HSE06 gives substitutional Sn on an Zn site near the amorphous Al$_{2}$O$_{3}$/amorphous InGaZn$_{4}$O$_{7}$ interface (1.4 Å into the amorphous InGaZn4O7 from interface 2, at a site bonded to 4 O) (remark: one site in one model; the glass itself may hold the carrier; includes a wider rearrangement of the stack; not converged with the cell's size; this method missed its lab check; includes rebonding) a mass-weighted displacement ΔQ between the charge states (+2/0) of 32.4 amu^½ Å.
HSE06 gives As on Ga's site in zinc-blende GaP (space group F-43m) (net spin 1 μB at charge +1 and 0 μB at charge 0) a mass-weighted displacement ΔQ between the charge states (+1/0) of 1.36 amu^½ Å and a largest displacement of an atom between the charge states (+1/0) of 0.09 Å.
HISS predicts that a Sb$_{\mathrm{Hf}}$ center in HZO (space group Pc, monoclinic) (net spin 0 μB at charge -3 and 1 μB at charge -4, in a metastable form at charge -4) (remark: one charge is never the lowest (negative U); the same atoms are lower as another defect) has a mass-weighted displacement ΔQ between the charge states (-3/-4) of 4.22 amu^½ Å and a largest displacement of an atom between the charge states (-3/-4) of 0.27 Å.
HSE06 gives Fe on Ga's site next to Ge on Ga's site in wurtzite GaN (space group P63mc) (net spin 5 μB at charge +1 and 4 μB at charge 0) a mass-weighted displacement ΔQ between the charge states (+1/0) of 0.92 amu^½ Å and a largest displacement of an atom between the charge states (+1/0) of 0.09 Å.
HSE06 predicts that substitutional N on an O site near the amorphous Al$_{2}$O$_{3}$/amorphous In$_{3}$GaZn$_{2}$O$_{8}$ interface (0.1 Å into the amorphous In3GaZn2O8 from interface 1, at a site bonded to 1 Al + 1 Ga + 1 In) (remark: one site in one model; includes a wider rearrangement of the stack; not converged with the cell's size; an unsure charge correction; its depth differs with its charge; this method missed its lab check; includes rebonding) has a mass-weighted displacement ΔQ between the charge states (+5/+4) of 10.2 amu^½ Å.
HISS gives the C$_{\mathrm{i}}$–Au$_{\mathrm{Si}}$ center in diamond cubic silicon (net spin 1 μB at charge 0 and 0 μB at charge -1) (remark: the spin is unsure; the same atoms are lower as another defect; may be a broken-symmetry spin state) a mass-weighted displacement ΔQ between the charge states (0/-1) of 1.37 amu^½ Å and a largest displacement of an atom between the charge states (0/-1) of 0.09 Å.
r2SCAN predicts that the P$_{\mathrm{Si}}$–P$_{\mathrm{Si}}$ center in β-silicon nitride (space group P6$_{3}$/m, hexagonal) (net spin 1 μB at charge +1 and 0 μB at charge 0, in a metastable form at charge +1) (remark: it has rearranged away from the named sites; one charge is never the lowest (negative U)) has a mass-weighted displacement ΔQ between the charge states (+1/0) of 2.15 amu^½ Å and a largest displacement of an atom between the charge states (+1/0) of 0.35 Å.
r2SCAN gives a Nb$_{\mathrm{Al}}$ center in α-aluminum oxide (net spin 0 μB at charge +2 and 1 μB at charge +1) a mass-weighted displacement ΔQ between the charge states (+2/+1) of 1.16 amu^½ Å and a largest displacement of an atom between the charge states (+2/+1) of 0.10 Å.
HSE06 predicts that an O vacancy near the interface of SiO2 on the polar faces of Al0.25Ga0.75N (1.0 Å into the amorphous SiO2 from interface 1, the metal face, (0001), of Al0.25Ga0.75N against SiO2, at a site bonded to 1 Al + 1 Si) (remark: one site in one model; includes a wider rearrangement of the stack; this method missed its lab check; includes rebonding) has a mass-weighted displacement ΔQ between the charge states (+2/0) of 19.5 amu^½ Å.
HSE06 predicts that As on Si's site next to interstitial H in 4H-SiC (space group P63mc) (on the quasi-cubic site of Si, net spin 0 μB at charge +2 and 1 μB at charge +1, in a metastable form at charge +2) (remark: one charge is never the lowest (negative U); the pair isn't bound at some charges) has a mass-weighted displacement ΔQ between the charge states (+2/+1) of 2.66 amu^½ Å and a largest displacement of an atom between the charge states (+2/+1) of 1.92 Å.
r2SCAN gives O on As's site next to a vacancy of As in zinc-blende GaAs (space group F-43m) (net spin 1 μB at charge -1 and 0 μB at charge -2, in a metastable form at charge -1) (remark: one charge is never the lowest (negative U); the same atoms are lower as another defect) a mass-weighted displacement ΔQ between the charge states (-1/-2) of 8.17 amu^½ Å and a largest displacement of an atom between the charge states (-1/-2) of 0.71 Å.
HSE06 predicts that oxygen interstitial close to the amorphous ZrO$_{2}$/amorphous Al$_{2}$O$_{3}$ interface (4.9 Å into the amorphous Al2O3 from interface 1, bonded to 2 Al + 1 O at charge +2, bonded to 4 Al at charge -2) (remark: one site in one model; a metastable level; includes a wider rearrangement of the stack; not converged with the cell's size; this method missed its lab check; includes rebonding) has a mass-weighted displacement ΔQ between the charge states (0/-1) of 22.0 amu^½ Å.